compound	symmetry	case	functional	remark	result
Cl1 H2 O2 Yb1	P21/m	-	r²SCAN+rVV10	-	largest spin moment within a sphere 0.94 μB
Al1 La2 S6 Sc1	P21/c	-	r2SCAN meta-GGA	-	electrons per atom (filled shells, La 5d) 1.7; electrons per atom (filled shells, La 4f) 0.2; band centre from the valence band top (filled shells, La 4f) -1.49 eV; electrons per atom (filled shells, Sc 3d) 1.6; electrons per atom (filled shells, Al 3p) 1.7; electrons per atom (filled shells, S 3p) 4.8
Ga1 Mn3 V2	Cmmm	-	r2SCAN meta-GGA	-	mean interband ε2 from 800 to 2500 nm 23
Ni1 O3 Tl1	Pnma	-	r²SCAN+U	-	permittivity at 633 nm (ε1) 2.9; permittivity at 633 nm (ε2) 5.1
BaOsO3	Pm-3m	189Os Mössbauer spectrum	r2SCAN meta-GGA	-	isomer shift against a source of ¹⁸⁹Ir (Os) 1.43 mm/s
C2 S1 Si1 V4	P-6m2	-	r2SCAN meta-GGA	-	plasma frequency 3.85 eV; rms Fermi velocity 3.35 ×10⁵ m/s; resistivity times mean free path 12.2 ×10⁻¹⁶ Ω m²; lowest plasma frequency 3.55 eV; highest plasma frequency 3.98 eV; resistivity times mean free path along best axis 11.0 ×10⁻¹⁶ Ω m²
Ca2RhCu3Ga4	P-4m2	-	r2SCAN meta-GGA	metallic, and in good metals electrons carry most of the heat	bulk over shear modulus 2.21; longitudinal sound speed 4.73 km/s; transverse sound speed 2.51 km/s; mean sound speed 2.81 km/s; Debye temperature 323 K; minimum lattice thermal conductivity 0.81 W/(m K)
Mg1 Mn1 Mo2 N4	P2/c	-	r2SCAN meta-GGA	-	shear modulus 151 GPa; Young's modulus 378 GPa; Poisson ratio 0.25; density 6.83 g/cm³; hydrostatic bulk modulus 255 GPa; universal anisotropy index 0.92
Br1 Cs2 Hg1	Cmcm	-	r²SCAN+rVV10	-	interband ε2 (3 eV) 0.74; interband ε2 (5 eV) 1.3
Au2 Pb1 Sr2	Cmmm	-	r2SCAN meta-GGA	-	colour CIELAB (L*) 73; colour CIELAB (a*) 3; colour CIELAB (b*) 1; colour CIELAB (C*) 3
Al2 Ca3 Ge3	Pnma	-	r2SCAN meta-GGA	-	resistivity times mean free path along worst axis 819 ×10⁻¹⁶ Ω m²
Ba2MgP2	Ibam	-	r²SCAN+rVV10	-	mean Bader charge (Ba) 1.31 e; mean Bader charge (Mg) 1.58 e; mean Bader charge (P) -2.11 e
La2Cu3Zn2	C2/m	-	r2SCAN meta-GGA	-	unscreened plasma energy of free electrons 3.37 eV; least unscreened plasma energy over polarisations 2.77 eV; lowest plasmon 11.83 eV; plasmonic quality −ε1/ε2 at 633 nm 0.57; sunlight absorbed by an opaque piece 35 %; daylight through a 10 nm film 31 %
Ba2 Ga1 O6 W1	R-3m	-	r²SCAN+U shifted to the HSE06 gap	-	computed onset above band gap 0.07 eV; onset of direct absorption at 10 per μm 4.13 eV; direct absorption at 589 nm 2.1 per μm; efficiency of an ideal solar cell 0.5 μm thick by direct absorption 20.7 %
Ge1 La4 Te3	Cmmm	-	HSE06 hybrid DFT	-	computed band gap 0.0 eV
La2 P1 Pd3	Fmmm	-	r2SCAN meta-GGA	-	states at the Fermi level 0.33 per eV per atom
Pt2 Rh3 V3	Pmmm	-	r2SCAN meta-GGA	-	shear modulus 136 GPa; Young's modulus 338 GPa; Poisson ratio 0.25; density 12.7 g/cm³; hydrostatic bulk modulus 221 GPa; universal anisotropy index 0.56
Cu1 Ge1 Nb1	P4/nmm	-	r2SCAN meta-GGA	-	interband ε2 (0.5 eV) 56; interband ε2 (0.75 eV) 51; interband ε2 (1 eV) 41; interband ε2 (1.25 eV) 33; interband ε2 (1.5 eV) 26; interband ε2 (2 eV) 22
Lu2Mo2C3	C2/m	-	r2SCAN meta-GGA	-	volume 14 Å³ per atom
Am1 Cr1 Eu1 O6 Zr1	F-43m	-	r²SCAN+U	-	sizes of spin moments (with spin-orbit coupling, Eu) 6.59 μB; sizes of spin moments (with spin-orbit coupling, Cr) 2.33 μB; sizes of spin moments (with spin-orbit coupling, Am) 5.95 μB; net spin moment (with spin-orbit coupling) 15.82 μB per formula unit
SrRhIrGa2	I-4m2	-	r2SCAN meta-GGA	-	states at the Fermi level per eV per atom of its element (Sr 4d) 0.14; states at the Fermi level per eV per atom of its element (Rh 4d) 0.11; states at the Fermi level per eV per atom of its element (Ir 5d) 0.15; states at the Fermi level per eV per atom of its element (Ga 4s) 0.029; states at the Fermi level per eV per atom of its element (Ga 4p) 0.24
As1 Bi1 Rh1	P21/c	-	r2SCAN meta-GGA	-	field gradient Vzz (Rh) -3.91 ×10²¹ V/m²; field gradient's asymmetry (Rh) 0.85; field gradient Vzz (Bi) -24.5 ×10²¹ V/m²; field gradient's asymmetry (Bi) 0.94; quadrupole coupling size (Bi) 250 MHz; highest NQR line (Bi) 38.4 MHz
Cs3 Ir1 Na1 O6	R-3c	-	r²SCAN shifted to the HSE06 gap	-	refractive index at long wavelengths 2.31; electronic permittivity 5.34; refractive index at 589 nm 2.14; birefringence at long wavelengths 0.031; birefringence at 589 nm 1.359; onset of direct absorption at 1 per μm 1.36 eV
As1 Ga1 N2 Ti4	P-6m2	-	r2SCAN meta-GGA	-	resistivity times mean free path along worst axis 27.6 ×10⁻¹⁶ Ω m²